Q: What does PET-OMAD-S (machine-learned potential) give for Hf1 Lu3 N4 in Cmmm?
A: The energy of formation is -1.8 eV per atom.

Task: estimate the DFT (PBEsol) result for ordered MnS0.5Se0.5 in I41/amd (on the lattice of Mg2SSe).
Answer: net moment 2.3 μB per atom

Q: What does r2SCAN meta-GGA give for Al2 Co3 Cu3 Ni2 in Pm?
A: The density is 7.637 g/cm³, the mean distance to the nearest neighbour is 2.457 Å, the lattice constant a is 4.584 Å, the lattice constant b is 2.539 Å, the lattice constant c is 10.26 Å and the β of the conventional cell is 101.2 °.

Task: estimate the rev-vdW-DF2 result for Tl2O in R-3m (-0.75% uniaxial strain along [11-20]) (remark: doubtful).
Answer: mean electron mass 0.16 electron masses

Task: estimate the r2SCAN meta-GGA result for Si3TeO8 in C2.
Answer: mean electron mass 1.54 electron masses

Task: estimate the r2SCAN meta-GGA result for Al3 B1 N3 Sb1 in Amm2.
Answer: density of states within about 0.2 eV of the Fermi level 0.136 states/eV per atom

Task: estimate the HSE06 hybrid DFT result for ordered In0.4Al0.6As0.2P0.8 in R3m (+0.8% biaxial strain in the (0001) plane).
Answer: theoretical smallest direct gap 1.883 eV, hole mass (harmonic mean over directions) 0.287 m_e, energy relative to the unstrained cell 1.518 meV/atom and mean in-plane stress, positive in tension 1.310 GPa

Task: estimate the HSE06 hybrid DFT result for NaCu2VSe4 in P-42m (remark: doubtful).
Answer: mean electron mass 2.77 electron masses

Task: estimate the r2SCAN meta-GGA result for WMn2B4 in Immm (+4.5% biaxial strain in the (010) plane, other dimensions held).
Answer: density of states within about 0.2 eV of the Fermi level 0.380 states/eV per atom, spin polarisation near the Fermi level 6.65 % and largest spin moment on one atom 2.785 μB

Q: What does DFT (PBEsol) give for Mn1 Rh2 Ti1 in P4/mmm (remark: not the ground state)?
A: The orbital moment of the most magnetic element is 0.022 μB.

Task: estimate the RPA@r²SCAN result for tungsten digermanide in I4/mmm.
Answer: energy of formation 0.1 eV per atom

Q: What does TM give for PtCu5Al4 in P3m1 (-3.6% biaxial strain in the (0001) plane, other dimensions held)?
A: The density of states within about 0.2 eV of the Fermi level is 0.293 states/eV per atom.